First-principles data

compound; space group; system; method; remark; result
single Ta atom on freestanding 1T-PtS2 monolayer with one S vacancy in the top S layer; -; -; rev-vdW-DF2 on r2SCAN+rVV10 geometries; "not checked against measurements; may not be converged; a trap on the path costs more to leave; from below, a trap on the path costs more to leave; assumes that the spin changes freely"; "penetration barrier from above, relative to the landing site 3.72 eV; bottom-to-top penetration barrier (E_b) from the as-landed adsorbed state 0.06 eV"
Al3Ta; I4/mmm; Ta on Al's site paired with one Al vacancy, D022 structure; RPBE; not checked against measurements; pair binding energy (positive if bound) for Al vacancy and Ta on Al's site 0.26 eV
(0001) facet of wurtzite-type ZnO bearing 5.6 bridging hydroxyl (OH) groups per square nanometer; -; inhibitor layer of butanethiol (bound by BuSH + OH* → C4H9S* + H2O), in-plane cell area 1.44 nm²; HSE06-D3(BJ)//r2SCAN+rVV10; r2SCAN+rVV10 missed its lab check on layers' densities and losses; θ_sat, until sites run out or further molecules gain over 1.0 eV less than the first 5.5 molecules per nm²
PtAl; P213; -; PBEsol + non-self-consistent spin-orbit coupling on rescaled r2SCAN geometries; not checked against measurements; bulk ballistic conductance per unit area along [1-10] at 300 K 0.199 ×10¹⁵ S/m²
F dopant at the O site of amorphous In-Ga-O with cation ratio In:Ga = 2:1; -; O site originally coordinated by two Ga at 1.87 and 1.89 Å and two In at 2.41 and 2.47 Å; HSE; "a learned potential made the glass; not checked against measurements; one site in one model"; (+1/-1) CTL below the CBM -0.47 eV
a-InGaZnO (In:Ga:Zn = 10:1:1); -; "O atom (bonded to 3 In and 1 Ga; to 2 In and 1 Ga without the defect; 2.93 Å from the defect) at interstitial H (charge -1; as H on metal; nearest metals In at 1.8 Å, In at 1.9 Å, Ga at 3.1 Å, Ga at 3.3 Å and In at 3.3 Å)"; HSE06 on r2SCAN geometries; "such values missed their lab check; a learned potential made the glass; usually not the lowest form at this charge; includes a lasting rearrangement of the glass"; oxygen-17 quadrupolar coupling C_Q 3.23 MHz
Al at the Ru(0001)/Ta-terminated WC-type TaN(0001) coincidence interface; -; one solute atom per 1.01 nm², with TaN strained 2.2% and 2.2% to fit a 16:13 surface-cell match at 13.9° rotation; GGA-PBEsol; "the same calculation in r2SCAN missed its lab check; an idealized interface, with no sites tried inside the TaN; the conductor would break within itself first"; solute-induced change in the work of separation per solute atom in the Rice-Wang model, solute on the Ru side after fracture (negative = embrittling) -0.85 eV
low quartz (silicon(IV) oxide); -; Ga_Si-H_i, charge +1, spin 1/2, about C1 symmetry, nucleus: O with 2 Si at 1.58 to 1.64 Å, 2.56 Å from the atom with the most spin; DD-PBE0 on HSE06 geometries; HSE06, which gave the structure, may spread the hole too far; "¹⁷O isotropic hyperfine coupling constant -3.36 MHz; oxygen-17 anisotropic hyperfine constant b, defined by A∥ = a + 2b -7.57 MHz; ¹⁷O C_Q -5.28 MHz; net spin within the atom's Voronoi cell 0.037 electrons"
clean TiN(100); -; inhibitor layer of hexamethyldisilazane (bound by SiMe3(NHSiMe3) → Si2C6H18N* + ½ H2), in-plane cell area 1.78 nm²; optB88-vdW//r2SCAN+rVV10; "r2SCAN+rVV10 missed its lab check on layers' densities and losses; its electronic state is in doubt"; θ_sat, until sites run out or further molecules gain over 0.5 eV less than the first 1.7 molecules per nm²
Ni5Al3; Cmmm; Ni_Al, the 2b Al site, with the a axis shorter than b; PBEsol + defect scattering theory; not checked against measurements; Tr(Δρ_0)/(3c) (c → 0) 11.2 μΩ cm per at.%
dissociation of adsorbed SiBr2 into SiBr* and Br* on Si-terminated C54 TiSi2(111); -; -; rev-vdW-DF2; -; "length of the breaking Br-Si bond in the transition state 3.35 angstrom; TS imaginary mode frequency with a frozen slab (absolute value) 29 cm⁻¹; net atomic Bader charges summed over the adsorbate in the transition state -0.65 e; zero-point vibrational energy correction to the forward reaction barrier -0.02 eV"
the reaction Rh(CH2CHCCH2)(Cp)* → Rh(Cp)* + CH2CHCCH2* on Rh(211); -; -; harmonic transition-state theory on r2SCAN+rVV10//rev-vdW-DF2; "the same calculation in rev-vdW-DF2 missed its lab check on barriers; the slab's lower magnetic state isn't used"; "log10(k_f/s⁻¹) at 200 °C 12.0; log10(k_f/s⁻¹) at 300 °C 12.1; log10(k_f/s⁻¹) at 400 °C 12.2; log10 of the backward rate constant in site⁻¹ s⁻¹ at 300 °C and unit coverages 10.5"
5-atom silver nucleus on the clean MgO(100) surface; -; without surface reaction; rev-vdW-DF2; the same calculation in r2SCAN+rVV10 missed its lab check; energy of the heaped or upright form less the flat-lying form 0.02 eV
reactant complex of the gas-phase ligand exchange Cu(acac)2 + AlCl3 → Cu(acac)Cl + Al(acac)Cl2; -; "doublet; acac: acetylacetonate"; ωB97X-D3(BJ); -; "distance between the Al and O atoms that become bonded in the reaction 1.83 angstrom; Al-O MBO (bond formed on reaction) 0.63"
gas-phase reaction Si(CH3)3(OCH3) + cyclo[NHSiH2NHSiH2] → Si(CH3)3(NHSiH2NHSiH2OCH3); -; "second reactant: a molecular model of a silazane ring of two Si; surface modeled: silicon nitride"; transition-state theory with Eckart tunneling on PBE0-D3(BJ)//ωB97X-D3(BJ); "not checked against measurements; a structure keeps a stray imaginary mode"; "log10 rate constant (cm3 molecule-1 s-1, 100 °C, high-P limit) -23.6; log10 rate constant (cm3 molecule-1 s-1, 200 °C, high-P limit) -22.2; log10 rate constant (cm3 molecule-1 s-1, 300 °C, high-P limit) -21.2; log10 rate constant (cm3 molecule-1 s-1, 400 °C, high-P limit) -20.6"
NiAl; Pm-3m; P trapped at a vacancy of Ni; RPBE on rescaled r2SCAN geometries; not checked against measurements; "log₁₀ c_v for 50% P trapping at 100 °C (c_v in vacancies per host atom) -36.6; log₁₀ c_v for 50% P trapping at 400 °C (c_v in vacancies per host atom) -20.1; log₁₀ c_v for 50% P trapping at 800 °C (c_v in vacancies per host atom) -12.5"